We ran r2SCAN+rVV10 on an unsupported (0001) nanosheet of 4 cation layers taken from the wurtzite polymorph of ZnO (P6_3mc) (2 H⁺ on the negative surface balanced by as many OH⁻ on the positive surface, adsorbed in a 36 Å² (2×2) cell) (remark: not checked against measurements) and found that its surface stress f along the 6.46 Å cell axis (f > 0 for tension) is 0.98 N/m, its surface stress in the in-plane direction orthogonal to the 6.46 Å edge of the surface cell (positive values tensile) is 0.81 N/m and its absolute in-plane shear surface stress parallel to the 6.46 Å cell edge is 0.03 N/m.